First-principles data

When high-temperature LiTa3O8 [Pmma] is calculated with DFT (r2SCAN), the nearest neighbours (Ta–O) is 1.90 Å and the nearest neighbours (Li–O) is 1.96 Å.

When barentsite (Na7Al(CO3)2(HCO3)2F4) is calculated with hybrid DFT (HSE06), the calculated band gap is 7.01 eV.